Calculated properties

At the rev-vdW-DF2 level, CCHCHCCHCC* dissociation into CHCHC* and CCHCC* on Ru(10-15) (remark: not checked against measurements) shows a reaction energy at infinite separation of the adsorbed species of 0.14 eV.